First-principles data

gaseous C2F5CN, name: pentafluoropropionitrile by G0W0@ωB97X-D3(BJ)//ωB97X-D3(BJ) (remark: not checked against measurements) → binding energy of the occupied level numbered 15 from the HOMO, degenerate sets counted once 29.7 eV, binding energy of the occupied level numbered 16 from the HOMO, degenerate sets counted once 39.5 eV, binding energy of the occupied level numbered 18 from the HOMO, degenerate sets counted once 41.0 eV